Formula	System	Method	Remark	Result
reaction H2* → 2 H* on Ru(10-15) precovered with 1.2 cymene per nm²	1.69 nm² cell, cymene: p-cymene	rev-vdW-DF2	-	transition-state H–H bond length for the bond being broken 1.11 angstrom; ν_imag of the transition state (magnitude, slab frozen) 606 cm⁻¹; net charge on the adsorbate at the saddle point (Bader partitioning) -0.17 e; ZPVE correction to the forward barrier height -0.05 eV
the reaction H2* + Cl* → HCl* + H* on Ir(111) precovered with 7.8 Cl per nm²	1.03 nm² cell	rev-vdW-DF2	the layer rearranges into a higher form than its reference, and a lower one may exist; the search may have missed a lower arrangement of the layer	transition-state H–H bond length for the bond being broken 1.13 angstrom; H-Cl bond length in the transition state (forming bond) 1.52 angstrom; ν_imag of the transition state (magnitude, slab frozen) 558 cm⁻¹; net charge on the adsorbate at the saddle point (Bader partitioning) -0.10 e; ZPVE correction to the forward barrier height -0.08 eV
the reaction H2* → 2 H* on Ni/Si-terminated NiSi(111) precovered with 1.9 (EtCp) per nm²	1.54 nm² cell	rev-vdW-DF2	-	transition-state H–H bond length for the bond being broken 0.91 angstrom; ν_imag of the transition state (magnitude, slab frozen) 163 cm⁻¹; net charge on the adsorbate at the saddle point (Bader partitioning) -0.24 e; ZPVE correction to the forward barrier height -0.02 eV
the reaction H2* → 2 H* on Si-terminated tetragonal WSi2(112) precovered with 14.5 Si per nm²	1.24 nm² cell	rev-vdW-DF2	the surface itself rearranges; the layer rearranges into a lower form than its reference; the search may have missed a lower arrangement of the layer	transition-state H–H bond length for the bond being broken 0.89 angstrom; ν_imag of the transition state (magnitude, slab frozen) 386 cm⁻¹; net charge on the adsorbate at the saddle point (Bader partitioning) -0.22 e; ZPVE correction to the forward barrier height 0.00 eV
reaction H2* → 2 H* on Al-terminated Al3Ta(110) precovered with 8.6 CH3 per nm²	periodic surface cell of 1.4 square nanometres	rev-vdW-DF2	the layer has a lower arrangement that the search missed; the saddle is mainly another motion than the bond's breaking	transition-state H–H bond length for the bond being broken 0.77 angstrom; ν_imag of the transition state (magnitude, slab frozen) 382 cm⁻¹; ZPVE correction to the forward barrier height 0.04 eV